Calculated properties

compound  symmetry  system  theory  remark  result
monoclinic ZrO2  P21/c  Co on Zr's site, net spin 5 μB at charge +2 and 4 μB at charge +1  DD-r2SCAN  the same atoms are lower as another defect; the spin is unsure  mass-weighted atomic displacement between the relaxed +2 and +1 charge states 2.44 amu^½ Å; maximum ionic displacement between the +2 and +1 charge states 0.13 Å
wurtzite GaN  -  Ir interstitial, net spin 0 μB at charge +1 and 1 μB at charge 0  DD-r2SCAN  -  mass-weighted atomic displacement between the relaxed +1 and 0 charge states 7.77 amu^½ Å; maximum ionic displacement between the +1 and 0 charge states 0.49 Å
interstitial hydrogen near the interface of SiO2 with Si0.75Ge0.25(110) pseudomorphically strained to Si  -  5.2 Å into the amorphous SiO2 from interface 2, bonded to 1 O at charge +1, bonded to 1 Si at charge -1  DFT-HSE06  one site in one model; one charge is only metastable; this method missed its lab check; includes rebonding  ΔQ between the relaxed geometries of charge states +1 and 0 6.1 amu^½ Å
cubic In2O3  -  In vacancy defect, on the In site with 6 O neighbours at a mean 2.19 Å, net spin 1 μB at charge 0 and 0 μB at charge -1  HISS  one charge is never the lowest (negative U)  mass-weighted atomic displacement between the relaxed 0 and -1 charge states 3.45 amu^½ Å; maximum ionic displacement between the 0 and -1 charge states 0.13 Å
Si vacancy near the Si3N4/Si(001) interface  -  1.1 Å into the Si from interface 2, at a site bonded to 2 N + 2 Si  DFT-HSE06  one site in one model; one charge is only metastable; includes a wider rearrangement of the stack; not converged with the cell's size; this method missed its lab check; includes rebonding  ΔQ between the relaxed geometries of charge states +2 and +1 22.3 amu^½ Å
α-quartz SiO2  P3_221  Ag interstitial, net spin 0 μB at charge +1 and 1 μB at charge 0  DFT-HSE06  one charge is never the lowest (negative U)  mass-weighted atomic displacement between the relaxed +1 and 0 charge states 11.71 amu^½ Å; maximum ionic displacement between the +1 and 0 charge states 0.95 Å
monoclinic HfO2  -  substitutional As on the O site, on the O site with 3 Hf neighbours at a mean 2.08 Å, net spin 0 μB at charge +7 and 1 μB at charge +6  DFT-HSE06  it has rearranged away from the named sites; one charge is never the lowest (negative U); an unsure charge correction  mass-weighted atomic displacement between the relaxed +7 and +6 charge states 6.37 amu^½ Å; maximum ionic displacement between the +7 and +6 charge states 0.59 Å
c-Si  -  Au–F defect pair (Au_Si–F_i), net spin 1 μB at charge +1 and 2 μB at charge 0  HISS  it has rearranged away from the named sites; the spin is unsure  mass-weighted atomic displacement between the relaxed +1 and 0 charge states 2.44 amu^½ Å; maximum ionic displacement between the +1 and 0 charge states 0.15 Å
β-Si3N4  -  substitutional vanadium on the Si site, net spin 1 μB at charge 0 and 2 μB at charge -1  HISS  -  mass-weighted atomic displacement between the relaxed 0 and -1 charge states 1.03 amu^½ Å; maximum ionic displacement between the 0 and -1 charge states 0.11 Å
Ga1 In1 O4 Zn1  P2/m  substitutional Rh on the Ga site, with its cations ordered, net spin 0 μB at charge +2 and 1 μB at charge +1  DFT-r2SCAN  one charge would lose its carrier to a band  mass-weighted atomic displacement between the relaxed +2 and +1 charge states 2.45 amu^½ Å; maximum ionic displacement between the +2 and +1 charge states 0.16 Å
diamond-cubic Ge  Fd-3m  Sn–vacancy defect pair (Sn_Ge–Vac_Ge), net spin 1 μB at charge -1 and 0 μB at charge -2  DFT-HSE06  it has rearranged away from the named sites; depends on the cell's size  mass-weighted atomic displacement between the relaxed -1 and -2 charge states 0.78 amu^½ Å; maximum ionic displacement between the -1 and -2 charge states 0.03 Å
zinc blende Si0.5Ge0.5  -  Ga–vacancy defect pair (Ga_Si–Vac_Si), an ordered alloy, net spin 0 μB at charge +1 and 1 μB at charge 0  DFT-r2SCAN  the same atoms are lower as another defect; one charge would lose its carrier to a band  mass-weighted atomic displacement between the relaxed +1 and 0 charge states 4.63 amu^½ Å; maximum ionic displacement between the +1 and 0 charge states 0.42 Å
interstitial H near the Si(001)/Si2N2O interface  -  4.3 Å into the amorphous Si2N2O from interface 2, bonded to 1 N at charge +1, bonded to 2 Si at charge -1  DFT-HSE06  one site in one model; one charge is only metastable; its depth differs with its charge; this method missed its lab check; includes rebonding  ΔQ between the relaxed geometries of charge states +1 and -1 4.1 amu^½ Å
wurtzite AlN  P63mc  C on N's site, net spin 0 μB at charge +5 and 1 μB at charge +4, in a metastable form at charge +4  DFT-HSE06  it has rearranged away from the named sites; an unsure charge correction  mass-weighted atomic displacement between the relaxed +5 and +4 charge states 2.29 amu^½ Å; maximum ionic displacement between the +5 and +4 charge states 0.26 Å
O vacancy near the interface of Hf0.5Zr0.5O2 on SiO2 on Si(001)  -  2.3 Å into the amorphous SiO2 from interface 3, the second interface of SiO2 with Hf0.5Zr0.5O2, at a site bonded to 2 Si  DFT-HSE06  one site in one model; one charge is only metastable; not converged with the cell's size; this method missed its lab check; includes rebonding  ΔQ between the relaxed geometries of charge states +1 and 0 23.7 amu^½ Å
4H-SiC  -  N interstitial, net spin 1 μB at charge 0 and 0 μB at charge -1, in a metastable form at charge 0  DFT-HSE06  -  mass-weighted atomic displacement between the relaxed 0 and -1 charge states 4.53 amu^½ Å; maximum ionic displacement between the 0 and -1 charge states 0.59 Å